r2SCAN predicts that an O atom (bonded to 1 In, 1 Ga and 1 Zn; 3.04 Å from the defect) at an O vacancy holding one H (charge -1; as H on metal; the missing O was bonded to 2 In and 2 Zn; nearest metals Zn at 1.5 Å, In at 1.7 Å, Zn at 2.1 Å, In at 2.5 Å and In at 3.5 Å) in amorphous oxide with a metal composition of In:Ga:Zn = 2:1:3 (remark: not checked against measurements; a learned potential made the glass; it may ionize in a larger cell; metals trap two of the electrons, and in HSE06 such forms are almost never as stable as charge +1; without the cell's charged background, about 0.2 eV higher per unit of positive charge; with the core hole its sign may differ) has an initial-state O 1s core-level shift (CLS) from the mean O binding energy in the defect-free film of 0.02 eV and a ΔEB(O 1s, initial state) with respect to the same site in the defect-free cell of -0.02 eV.

r2SCAN gives an O atom (bonded to 2 Ga and 2 Zn; 3.89 Å from the defect) at interstitial H (charge -1; as a hydroxyl; nearest metals Zn at 2.4 Å, Zn at 2.5 Å, Ga at 2.6 Å, Ga at 2.7 Å and Zn at 2.7 Å) in amorphous oxide of Ga and Zn in the atomic ratio 1:1 (remark: not checked against measurements; a learned potential made the glass; metals trap two of the electrons; includes a lasting rearrangement of the glass; without the cell's charged background, about 0.2 eV higher per unit of positive charge; with the core hole its sign may differ) an initial-state O 1s core-level shift (CLS) from the mean O binding energy in the defect-free film of 0.24 eV and a ΔEB(O 1s, initial state) with respect to the same site in the defect-free cell of -0.24 eV.

r2SCAN predicts that an O atom (bonded to 1 Ga and 2 Zn; 3.31 Å from the defect) at an O vacancy holding one H (charge +1; as H on metal; the missing O was bonded to 2 In, 1 Ga and 1 Zn; nearest metals In at 2.0 Å, In at 2.1 Å, Ga at 2.7 Å, Zn at 2.9 Å and Zn at 3.0 Å) in amorphous oxide with a metal composition of In:Ga:Zn = 3:2:1 (remark: not checked against measurements; a learned potential made the glass; without the cell's charged background, about 0.2 eV higher per unit of positive charge; with the core hole its sign may differ) has an initial-state O 1s core-level shift (CLS) from the mean O binding energy in the defect-free film of -0.41 eV and a ΔEB(O 1s, initial state) with respect to the same site in the defect-free cell of 0.01 eV.

r2SCAN predicts that an O atom (bonded to 2 Ga and 1 Zn; 1.85 Å from the defect) at interstitial H (charge +1; as a hydroxyl; nearest metals Zn at 2.4 Å, Zn at 2.4 Å, Zn at 2.5 Å, In at 2.8 Å and Ga at 2.8 Å) in amorphous oxide with a metal composition of In:Ga:Zn = 1:3:6 (remark: not checked against measurements; a learned potential made the glass; includes a lasting rearrangement of the glass; without the cell's charged background, about 0.2 eV higher per unit of positive charge; with the core hole its sign may differ) has an initial-state O 1s core-level shift (CLS) from the mean O binding energy in the defect-free film of -0.30 eV and a ΔEB(O 1s, initial state) with respect to the same site in the defect-free cell of -0.11 eV.

r2SCAN predicts that an O atom (bonded to 3 Ga; 3.05 Å from the defect) at an O vacancy with one H 2.1 Å away (charge -1; as H on metal; the missing O was bonded to 3 Ga; the metals nearest to the vacant site are Ga at 1.4 Å, Ga at 1.6 Å, Ga at 2.2 Å, Ga at 3.2 Å and Ga at 3.6 Å) in amorphous Ga2O3 (remark: not checked against measurements; a learned potential made the glass; metals trap two of the electrons; without the cell's charged background, about 0.2 eV higher per unit of positive charge; with the core hole its sign may differ) has an initial-state O 1s core-level shift (CLS) from the mean O binding energy in the defect-free film of 0.03 eV and a ΔEB(O 1s, initial state) with respect to the same site in the defect-free cell of -0.02 eV.

r2SCAN predicts that an O atom (bonded to 4 In; 2.91 Å from the defect) at an O vacancy (charge +2; the missing O was bonded to 3 In; nearest metals In at 2.3 Å, In at 2.5 Å, In at 2.8 Å, In at 3.2 Å and In at 3.2 Å) in amorphous oxide of In and Zn in the atomic ratio 5:1 (remark: not checked against measurements; a learned potential made the glass; without the cell's charged background, about 0.2 eV higher per unit of positive charge; with the core hole its sign may differ) has an initial-state O 1s core-level shift (CLS) from the mean O binding energy in the defect-free film of 0.31 eV and a ΔEB(O 1s, initial state) with respect to the same site in the defect-free cell of 0.21 eV.

r2SCAN predicts that an O atom (bonded to 3 In and 1 Ga; 3.00 Å from the defect) at an O vacancy (charge 0; the missing O was bonded to 1 In and 2 Ga; nearest metals Ga at 1.5 Å, In at 2.1 Å, Ga at 2.1 Å, In at 3.0 Å and In at 3.5 Å) in amorphous oxide of In and Ga in the atomic ratio 2:1 (remark: not checked against measurements; a learned potential made the glass; with the core hole its sign may differ) has an initial-state O 1s core-level shift (CLS) from the mean O binding energy in the defect-free film of 0.21 eV and a ΔEB(O 1s, initial state) with respect to the same site in the defect-free cell of 0.15 eV.

r2SCAN gives an O atom (bonded to 1 In and 2 Ga; 3.09 Å from the defect) at an O vacancy (charge +2; the missing O was bonded to 2 In, 1 Ga and 1 Zn; nearest metals Zn at 2.0 Å, Ga at 2.5 Å, In at 2.6 Å, In at 2.7 Å and Ga at 2.8 Å) in amorphous oxide with a metal composition of In:Ga:Zn = 2:1:2 (remark: not checked against measurements; a learned potential made the glass; without the cell's charged background, about 0.2 eV higher per unit of positive charge; with the core hole its sign may differ) an initial-state O 1s core-level shift (CLS) from the mean O binding energy in the defect-free film of 0.80 eV and a ΔEB(O 1s, initial state) with respect to the same site in the defect-free cell of 0.26 eV.

r2SCAN gives an O atom (bonded to 1 In and 2 Ga; 3.03 Å from the defect) at an O vacancy with one H 3.4 Å away (charge +1; as H on metal; the missing O was bonded to 1 In and 3 Ga; the metals nearest to the vacant site are Ga at 1.8 Å, Ga at 2.0 Å, Ga at 2.2 Å, In at 2.7 Å and Ga at 3.3 Å) in amorphous oxide of In and Ga in the atomic ratio 1:2 (remark: not checked against measurements; a learned potential made the glass; without the cell's charged background, about 0.2 eV higher per unit of positive charge; with the core hole its sign may differ) an initial-state O 1s core-level shift (CLS) from the mean O binding energy in the defect-free film of 0.28 eV and a ΔEB(O 1s, initial state) with respect to the same site in the defect-free cell of 0.12 eV.

r2SCAN gives an O atom (bonded to 3 Zn; to 4 Zn without the defect; 2.07 Å from the defect) at an O vacancy (charge +2; the missing O was bonded to 4 Zn; nearest metals Zn at 1.8 Å, Zn at 1.9 Å, Zn at 2.0 Å, Zn at 2.1 Å and Zn at 3.0 Å) in amorphous oxide of In and Zn in the atomic ratio 1:3 (remark: not checked against measurements; a learned potential made the glass; without the cell's charged background, about 0.2 eV higher per unit of positive charge; with the core hole its sign may differ) an initial-state O 1s core-level shift (CLS) from the mean O binding energy in the defect-free film of 0.16 eV and a ΔEB(O 1s, initial state) with respect to the same site in the defect-free cell of 0.28 eV.

r2SCAN gives an O atom (bonded to 1 In, 1 Ga and 1 Zn; 3.44 Å from the defect) at an O vacancy (charge +2; the missing O was bonded to 1 In, 1 Ga and 2 Zn; nearest metals Zn at 1.5 Å, Ga at 2.3 Å, In at 2.4 Å, Ga at 3.2 Å and Zn at 3.3 Å) in low-density amorphous InGaZnO4 (5.53 g/cm³) (remark: not checked against measurements; a learned potential made the glass; without the cell's charged background, about 0.2 eV higher per unit of positive charge; with the core hole its sign may differ) an initial-state O 1s core-level shift (CLS) from the mean O binding energy in the defect-free film of -0.01 eV and a ΔEB(O 1s, initial state) with respect to the same site in the defect-free cell of 0.33 eV.

r2SCAN gives an O atom (bonded to 3 In and 1 Ga; 2.67 Å from the defect) at interstitial H (charge -1; as a hydroxyl; nearest metals In at 2.6 Å, In at 2.6 Å, In at 3.0 Å, In at 3.0 Å and Ga at 3.2 Å) in amorphous oxide of In and Ga in the atomic ratio 3:1 (remark: not checked against measurements; a learned potential made the glass; it may ionize in a larger cell; metals trap two of the electrons, and in HSE06 such forms are almost never as stable as charge +1; includes a lasting rearrangement of the glass; without the cell's charged background, about 0.2 eV higher per unit of positive charge; with the core hole its sign may differ) an initial-state O 1s core-level shift (CLS) from the mean O binding energy in the defect-free film of -0.02 eV and a ΔEB(O 1s, initial state) with respect to the same site in the defect-free cell of 0.06 eV.

r2SCAN gives an O atom (bonded to 4 In; 3.84 Å from the defect) at interstitial H (charge -1; as H on metal; nearest metals In at 1.8 Å, In at 2.0 Å, In at 2.9 Å, In at 3.1 Å and In at 3.1 Å) in amorphous In2O3 (remark: not checked against measurements; a learned potential made the glass; usually not the lowest form at this charge; includes a lasting rearrangement of the glass; without the cell's charged background, about 0.2 eV higher per unit of positive charge; with the core hole its sign may differ) an initial-state O 1s core-level shift (CLS) from the mean O binding energy in the defect-free film of 0.24 eV and a ΔEB(O 1s, initial state) with respect to the same site in the defect-free cell of -0.01 eV.

r2SCAN gives an O atom (bonded to 1 Ga and 2 Zn; 2.00 Å from the defect) at interstitial H (charge -1; as a hydroxyl; nearest metals Ga at 2.3 Å, Ga at 2.5 Å, Ga at 2.5 Å, Zn at 3.0 Å and Zn at 3.5 Å) in amorphous Ga-Zn oxide (Ga:Zn = 1:2) (remark: not checked against measurements; a learned potential made the glass; metals trap two of the electrons, and in HSE06 such forms are almost never as stable as charge +1; without the cell's charged background, about 0.2 eV higher per unit of positive charge; with the core hole its sign may differ) an initial-state O 1s core-level shift (CLS) from the mean O binding energy in the defect-free film of -0.15 eV and a ΔEB(O 1s, initial state) with respect to the same site in the defect-free cell of 0.26 eV.

r2SCAN gives an O atom (bonded to 3 In and 1 Zn; 3.07 Å from the defect) at an O vacancy with one H 4.1 Å away (charge -1; as H on metal; the missing O was bonded to 3 In and 1 Ga; the metals nearest to the vacant site are In at 1.6 Å, In at 1.7 Å, In at 2.5 Å, In at 3.3 Å and In at 3.4 Å) in amorphous In-Ga-Zn oxide (In:Ga:Zn = 4:1:1) (remark: not checked against measurements; a learned potential made the glass; it may ionize in a larger cell; metals trap two of the electrons, and in HSE06 such forms are almost never as stable as charge +1; without the cell's charged background, about 0.2 eV higher per unit of positive charge; with the core hole its sign may differ) an initial-state O 1s core-level shift (CLS) from the mean O binding energy in the defect-free film of -0.26 eV and a ΔEB(O 1s, initial state) with respect to the same site in the defect-free cell of -0.22 eV.

r2SCAN gives an O atom (bonded to 2 In and 2 Ga; 3.92 Å from the defect) at an O vacancy holding two H (charge +2; as one H on metal and a hydroxyl; the missing O was bonded to 4 In; nearest metals In at 2.1 Å, In at 2.3 Å, In at 2.3 Å, In at 2.6 Å and Ga at 3.5 Å) in amorphous oxide with a metal composition of In:Ga:Zn = 3:1:2 (remark: not checked against measurements; a learned potential made the glass; without the cell's charged background, about 0.2 eV higher per unit of positive charge; with the core hole its sign may differ) an initial-state O 1s core-level shift (CLS) from the mean O binding energy in the defect-free film of 0.21 eV and a ΔEB(O 1s, initial state) with respect to the same site in the defect-free cell of 0.10 eV.

r2SCAN gives an O atom (bonded to 4 In; 3.71 Å from the defect) at interstitial H (charge -1; as a hydroxyl; nearest metals Zn at 2.4 Å, Zn at 2.5 Å, In at 2.7 Å, In at 2.8 Å and In at 3.0 Å) in amorphous oxide of In and Zn in the atomic ratio 2:1 (remark: not checked against measurements; a learned potential made the glass; metals trap two of the electrons, and in HSE06 such forms are almost never as stable as charge +1; includes a lasting rearrangement of the glass; without the cell's charged background, about 0.2 eV higher per unit of positive charge; with the core hole its sign may differ) an initial-state O 1s core-level shift (CLS) from the mean O binding energy in the defect-free film of -0.10 eV and a ΔEB(O 1s, initial state) with respect to the same site in the defect-free cell of 0.12 eV.

r2SCAN predicts that an O atom (bonded to 3 Ga; 2.92 Å from the defect) at an O vacancy holding two H (charge 0; as two H on metals; the missing O was bonded to 1 In, 1 Ga and 1 Zn; nearest metals Ga at 1.7 Å, Zn at 2.1 Å, In at 2.3 Å, Ga at 3.3 Å and Ga at 3.7 Å) in amorphous oxide with a metal composition of In:Ga:Zn = 1:4:1 (remark: not checked against measurements; a learned potential made the glass; with the core hole its sign may differ) has an initial-state O 1s core-level shift (CLS) from the mean O binding energy in the defect-free film of 0.36 eV and a ΔEB(O 1s, initial state) with respect to the same site in the defect-free cell of 0.04 eV.

r2SCAN gives an O atom (bonded to 1 In and 2 Ga; to 1 In, 2 Ga and 1 Zn without the defect; 3.34 Å from the defect) at interstitial H (charge -1; as a hydroxyl; nearest metals In at 2.6 Å, In at 2.7 Å, In at 2.7 Å, In at 2.8 Å and In at 2.9 Å) in amorphous oxide with a metal composition of In:Ga:Zn = 2:3:1 (remark: not checked against measurements; a learned potential made the glass; it may ionize in a larger cell; metals trap two of the electrons, and in HSE06 such forms are almost never as stable as charge +1; includes a lasting rearrangement of the glass; without the cell's charged background, about 0.2 eV higher per unit of positive charge; with the core hole its sign may differ) an initial-state O 1s core-level shift (CLS) from the mean O binding energy in the defect-free film of -0.32 eV and a ΔEB(O 1s, initial state) with respect to the same site in the defect-free cell of -0.63 eV.

r2SCAN predicts that an O atom (bonded to 3 Ga and 1 Zn; 3.32 Å from the defect) at interstitial H (charge -1; as a hydroxyl; nearest metals Ga at 2.4 Å, Zn at 2.5 Å, Zn at 2.5 Å, Ga at 2.6 Å and Ga at 2.7 Å) in amorphous Ga-Zn oxide (Ga:Zn = 5:1) (remark: not checked against measurements; a learned potential made the glass; metals trap two of the electrons; includes a lasting rearrangement of the glass; without the cell's charged background, about 0.2 eV higher per unit of positive charge; with the core hole its sign may differ) has an initial-state O 1s core-level shift (CLS) from the mean O binding energy in the defect-free film of 0.43 eV and a ΔEB(O 1s, initial state) with respect to the same site in the defect-free cell of 0.46 eV.

r2SCAN gives an O atom (bonded to 2 In and 2 Zn; to 2 In and 1 Zn without the defect; 2.65 Å from the defect) at interstitial H (charge -1; as H on metal; nearest metals In at 1.9 Å, Zn at 2.0 Å, In at 2.2 Å, In at 3.0 Å and In at 3.4 Å) in amorphous oxide of In and Zn in the atomic ratio 1:1 (remark: not checked against measurements; a learned potential made the glass; usually not the lowest form at this charge; includes a lasting rearrangement of the glass; without the cell's charged background, about 0.2 eV higher per unit of positive charge; with the core hole its sign may differ) an initial-state O 1s core-level shift (CLS) from the mean O binding energy in the defect-free film of -0.08 eV and a ΔEB(O 1s, initial state) with respect to the same site in the defect-free cell of -0.08 eV.

r2SCAN gives an O atom (bonded to 2 In and 2 Ga; 3.83 Å from the defect) at an O vacancy holding two H (charge +2; as one H on metal and a hydroxyl; the missing O was bonded to 2 In and 1 Ga; nearest metals Ga at 1.7 Å, In at 2.3 Å, In at 2.9 Å, In at 3.3 Å and Zn at 3.4 Å) in amorphous oxide with a metal composition of In:Ga:Zn = 3:1:1 (remark: not checked against measurements; a learned potential made the glass; includes a lasting rearrangement of the glass; without the cell's charged background, about 0.2 eV higher per unit of positive charge; with the core hole its sign may differ) an initial-state O 1s core-level shift (CLS) from the mean O binding energy in the defect-free film of -0.17 eV and a ΔEB(O 1s, initial state) with respect to the same site in the defect-free cell of 0.19 eV.

r2SCAN gives an O atom (bonded to 1 In and 2 Zn; 3.01 Å from the defect) at an O vacancy (charge 0; the missing O was bonded to 1 In, 1 Ga and 2 Zn; nearest metals Ga at 1.6 Å, Zn at 1.7 Å, In at 2.1 Å, Zn at 2.6 Å and Ga at 3.3 Å) in amorphous In-Ga-Zn oxide (In:Ga:Zn = 1:1:4) (remark: not checked against measurements; a learned potential made the glass; with the core hole its sign may differ) an initial-state O 1s core-level shift (CLS) from the mean O binding energy in the defect-free film of -0.06 eV and a ΔEB(O 1s, initial state) with respect to the same site in the defect-free cell of 0.07 eV.

r2SCAN gives an O atom (bonded to 2 In and 2 Zn; 2.61 Å from the defect) at an O vacancy with one H 2.1 Å away (charge -1; as H on metal; the missing O was bonded to 2 Ga and 1 Zn; the metals nearest to the vacant site are Ga at 1.6 Å, Zn at 1.9 Å, Ga at 1.9 Å, Ga at 2.7 Å and Zn at 3.4 Å) in amorphous oxide with a metal composition of In:Ga:Zn = 2:1:1 (remark: not checked against measurements; a learned potential made the glass; it may ionize in a larger cell; metals trap two of the electrons, and in HSE06 such forms are almost never as stable as charge +1; without the cell's charged background, about 0.2 eV higher per unit of positive charge; with the core hole its sign may differ) an initial-state O 1s core-level shift (CLS) from the mean O binding energy in the defect-free film of 0.04 eV and a ΔEB(O 1s, initial state) with respect to the same site in the defect-free cell of -0.18 eV.